{"formula": "BiInS2", "sg": "R-3m", "case": "+1.6% (0001) biaxial strain", "xc": "DFT-r2SCAN", "volume [Å³ per atom]": 26.5}
{"formula": "MoSe6V2", "sg": "P1", "case": "P1 ordering", "xc": "r2SCAN+D3(BJ)", "ΔH_f [eV per atom]": -0.72}
{"formula": "C2CrN2W3", "sg": "P3m1", "xc": "PET-OMat-S (machine-learned potential)", "ΔH_f [eV per atom]": -0.21}
{"formula": "CoIr3", "sg": "I4/mmm", "case": "on the lattice of CoPt3", "xc": "DFT-HSE06", "density of states within about 0.2 eV of the Fermi energy [states/eV per atom]": 0.557, "spin polarization near the Fermi level [%]": -16.54, "largest single-site spin moment (m_max) [μB]": 2.412}